Q: What does MACE-MPA-0 (machine-learned potential) give for a neutral Ga vacancy in GaAlS3 (P-1) (30-atom cell, from the pure elements)?
A: The formation energy E$_{f}$ is 3.5 eV.

Task: estimate the DFT (PBEsol) result for a neutral N vacancy in HfZrN2 (I41/amd) (32-atom cell, from the pure elements).
Answer: formation energy E$_{f}$ 3.5 eV

Task: estimate the MACE-MPA-0 (machine-learned potential) result for a neutral Pt vacancy (next to 8 Pt and 4 Rh) in Pt5Rh3 (I4/mmm) (32-atom cell, Pt-rich).
Answer: formation energy E$_{f}$ 1.0 eV

Task: estimate the SevenNet-l3i5 (machine-learned potential) result for the neutral Ca vacancy in CaSb$_{2}$ (Cmcm, no. 63) (30-atom host supercell, Ca-rich regime).
Answer: formation energy E$_{f}$ 2.6 eV

Task: estimate the MACE-MPA-0 (machine-learned potential) result for a neutral H interstitial in ordered In$_{0.75}$Ga$_{0.25}$P (P-43m, no. 215) (supercell size: 32 atoms, reference: pure elements).
Answer: formation energy E$_{f}$ 1.0 eV

Q: What does r²SCAN+rVV10 give for neutral S on the Sn site (site 1 of 2) in TiSn$_{2}$S$_{3}$Se$_{3}$ (P3m1, no. 156) (supercell size: 36 atoms, reference: pure elements) (remark: doubtful: it includes the strain energy of another functional's geometry)?
A: The formation energy E$_{f}$ is 2.6 eV.

Q: What does DFT (PBE) give for a neutral Hf vacancy (4-fold site) in Hf2CoAuSn2 (R3m) (24-atom cell, from the pure elements) (remark: doubtful: it includes the strain energy of another functional's geometry)?
A: The formation energy E$_{f}$ is 3.3 eV.

Task: estimate the SCAN result for a neutral H interstitial in BaTiO$_{3}$ (Pm, no. 6) (supercell size: 30 atoms, reference: pure elements) (remark: doubtful: it includes the strain energy of another functional's geometry).
Answer: formation energy E$_{f}$ 1.2 eV

Q: What does DFT (PBEsol) give for the neutral Co vacancy in TaMoCo$_{4}$ (F-43m, no. 216) (supercell size: 24 atoms, reference: pure elements) (remark: doubtful)?
A: The formation energy E$_{f}$ is 2.0 eV.

Q: What does DFT (PBE) give for the neutral Pb vacancy in ordered PbZr$_{0.5}$Ti$_{0.5}$O$_{3}$ (P4mm, no. 99) (supercell size: 30 atoms, reference: pure elements)?
A: The formation energy E$_{f}$ is 4.0 eV.

Q: What does DFT (PBE) give for neutral Mo on the Te site (next to 3 Mo) in TaMoTe$_{4}$ (P-6m2, no. 187) (supercell size: 24 atoms, reference: pure elements) (remark: doubtful: it includes the strain energy of another functional's geometry)?
A: The formation energy E$_{f}$ is 3.8 eV.

Q: What does DFT (r2SCAN) give for the neutral In vacancy (site 1 of 6) in In$_{6}$AsSb$_{5}$ (P3m1, no. 156) (supercell size: 36 atoms, reference: pure elements)?
A: The formation energy E$_{f}$ is 2.7 eV.

Q: What does DFT (PBE) give for the neutral Se vacancy (site 3 of 4) in Sn$_{3}$PtSe$_{8}$ (P-3m1, no. 164) (supercell size: 36 atoms, reference: pure elements) (remark: doubtful: it includes the strain energy of another functional's geometry)?
A: The formation energy E$_{f}$ is 1.8 eV.

Task: estimate the DFT (PBEsol) result for a neutral Ru vacancy in RuAl2 (P4/mmm) (24-atom cell, Ru-rich).
Answer: formation energy E$_{f}$ 1.9 eV

Q: What does DFT (r2SCAN) give for the neutral Si vacancy in ordered CdSi$_{0.5}$Ge$_{0.5}$As$_{2}$ (I-4, no. 82) (supercell size: 32 atoms, reference: pure elements)?
A: The formation energy E$_{f}$ is 3.1 eV.

Task: estimate the r²SCAN+rVV10 result for a neutral H interstitial in GeHf$_{5}$N$_{8}$ (I-4, no. 82) (supercell size: 28 atoms, reference: pure elements) (remark: doubtful: it includes the strain energy of another functional's geometry).
Answer: formation energy E$_{f}$ 0.9 eV

Task: estimate the DFT (PBE) result for the neutral Mo vacancy in ordered W$_{0.75}$Mo$_{0.25}$ (Cmmm, no. 65) (36-atom host supercell, W-rich regime).
Answer: formation energy E$_{f}$ 3.2 eV

Task: estimate the DFT (PBE) result for neutral Se on the Pb site (next to 6 S) in Pb$_{2}$CdS$_{2}$Se (P3m1, no. 156) (supercell size: 24 atoms, reference: pure elements) (remark: doubtful: it includes the strain energy of another functional's geometry).
Answer: formation energy E$_{f}$ 2.1 eV

Task: estimate the rev-vdW-DF2 result for a neutral O interstitial in ReNCl$_{4}$ (I4, no. 79) (supercell size: 24 atoms, reference: pure elements).
Answer: formation energy E$_{f}$ 0.1 eV

Q: What does DFT (r2SCAN) give for neutral interstitial N in β-Sn$_{3}$N$_{4}$ (28-atom host supercell, Sn-rich regime) (remark: doubtful: it includes the strain energy of another functional's geometry)?
A: The formation energy E$_{f}$ is 1.3 eV.

Q: What does DFT (r2SCAN) give for neutral P on the Ti site in TiAgZn$_{3}$P$_{4}$ (P-43m, no. 215) (supercell size: 36 atoms, reference: pure elements)?
A: The formation energy E$_{f}$ is 1.2 eV.

Q: What does DFT (LDA) give for the neutral P vacancy in zinc blende AlP (54-atom host supercell, Al-rich regime)?
A: The formation energy E$_{f}$ is 3.0 eV.

Q: What does DFT (r2SCAN) give for the neutral F vacancy in α-PbO2-type ZnF$_{2}$ (24-atom host supercell, F-rich regime)?
A: The formation energy E$_{f}$ is 5.8 eV.

Q: What does MACE-MPA-0 (machine-learned potential) give for the neutral O vacancy (next to 1 Cd and 3 Zn) in ordered Cd$_{0.5}$Zn$_{0.5}$O (P3m1, no. 156) (supercell size: 32 atoms, reference: pure elements)?
A: The formation energy E$_{f}$ is 3.7 eV.

Task: estimate the vdW-DF2 result for neutral interstitial Zr in ZrS$_{2}$ (P2$_{1}$/c, no. 14) (24-atom host supercell, S-rich regime) (remark: doubtful: it includes the strain energy of another functional's geometry).
Answer: formation energy E$_{f}$ 5.7 eV

Q: What does SevenNet-l3i5 (machine-learned potential) give for neutral In on the Ga site in CuAu-ordered In$_{0.5}$Ga$_{0.5}$Sb (supercell size: 32 atoms, reference: pure elements)?
A: The formation energy E$_{f}$ is 0.0 eV.

Task: estimate the PET-OMAD-S (machine-learned potential) result for a neutral H interstitial in Y$_{2}$Sc$_{2}$InN$_{5}$ (C2/m, no. 12) (supercell size: 30 atoms, reference: pure elements).
Answer: formation energy E$_{f}$ 0.5 eV

Task: estimate the DFT (LDA) result for the neutral N vacancy (site 2 of 4) in InYSc$_{2}$N$_{4}$ (Pmm2, no. 25) (supercell size: 32 atoms, reference: pure elements) (remark: doubtful: it includes the strain energy of another functional's geometry).
Answer: formation energy E$_{f}$ 2.7 eV

Q: What does DFT (PBEsol) give for the neutral Ge vacancy (site 10 of 15) in ordered Ge$_{0.9375}$Si$_{0.0625}$ (P3m1, no. 156) (48-atom host supercell, Si-rich regime)?
A: The formation energy E$_{f}$ is 2.1 eV.

Task: estimate the PET-OMat-S (machine-learned potential) result for a neutral Re vacancy in ReAg2Cl6 (R-3) (36-atom cell, from the pure elements) (remark: doubtful: it includes the strain energy of another functional's geometry).
Answer: formation energy E$_{f}$ 1.9 eV

Task: estimate the MACE-MPA-0 (machine-learned potential) result for a neutral O vacancy (site 1 of 3) in CaSO4 (Pmn21) (24-atom cell, from the pure elements).
Answer: formation energy E$_{f}$ 2.9 eV

Q: What does SCAN give for neutral interstitial Hf in ordered Hf$_{0.5}$Zr$_{0.5}$S$_{2}$ (P-3m1, no. 164) (supercell size: 24 atoms, reference: pure elements) (remark: doubtful: it includes the strain energy of another functional's geometry)?
A: The formation energy E$_{f}$ is -1.6 eV.